Simulation summary

With LDA, we obtain for lithium incorporated on the copper sublattice in Cu4Sc3Ge4 (No. 71) (25% Li) a density of states within about 0.4 eV of the Fermi level of 0.274 states/eV per atom.